Calculated properties

1. cubic Th-Hg compound ThHg (Pm-3m): r2SCAN net magnetization 0.00 μ_B/atom
2. orthorhombic rubidium tin bromide (RbSnBr3) (Imma): r²SCAN+rVV10 net magnetization 0.00 μ_B/atom
3. K2Ag3BH4 (R3): r²SCAN+rVV10 net magnetization 0.00 μ_B/atom
4. AlHf3N2 (P63/mmc): r2SCAN net magnetization 0.00 μ_B/atom
5. AgZn2GaTe4 (I-42m): r²SCAN+rVV10 net magnetization 0.00 μ_B/atom
6. hexagonal rhenium carbide (Re3C) (P63/mmc): r2SCAN net magnetization 0.00 μ_B/atom
7. tetragonal SrC4O4 (I-4m2): r2SCAN net magnetization 0.00 μ_B/atom
8. LuAu2 (I4/mmm): r2SCAN net magnetization 0.00 μ_B/atom
9. trigonal La2CH2 (P-3m1): r2SCAN net magnetization 0.00 μ_B/atom
10. rhombohedral PbPoB2O6 (R-3): r2SCAN net magnetization 0.00 μ_B/atom
11. rhombohedral Bi3TeBr7 (R3m): HSE06+D3 net magnetization 0.00 μ_B/atom
12. beta-CdC2O4: r²SCAN+D4 net magnetization 0.00 μ_B/atom
13. orthorhombic FeGeSe2 (Pmn21): r2SCAN net magnetization 0.00 μ_B/atom
14. rhombohedral zinc tungsten oxide (Zn3WO6) (R3): r²SCAN+U net magnetization 0.00 μ_B/atom
15. Li3CuSn (R3m): r²SCAN+rVV10 net magnetization 0.00 μ_B/atom
16. orthorhombic Zr2ScCTe (Cmcm): r2SCAN net magnetization 0.00 μ_B/atom
17. tetragonal strontium ruthenium hydride (Sr2RuH5) (I4mm): r2SCAN net magnetization 0.12 μ_B/atom
18. orthorhombic Ac-Ni-Sn compound AcNiSn2 (Cmcm): r2SCAN net magnetization 0.00 μ_B/atom
19. rhombohedral lead bismuth sulfide (PbBi2S4) (R-3m): r2SCAN net magnetization 0.00 μ_B/atom
20. MoO2Cl2·H2O (Pmn21): r2SCAN net magnetization 0.00 μ_B/atom
21. NaBiF6 (Fm-3m): r2SCAN net magnetization 0.00 μ_B/atom
22. rhombohedral InSbO3 (R3m): r2SCAN net magnetization 0.00 μ_B/atom
23. SrCaHg2 (Fm-3m): r2SCAN net magnetization 0.00 μ_B/atom
24. monoclinic lithium iron antimonide (Li4FeSb2) (Cm): r2SCAN net magnetization 0.00 μ_B/atom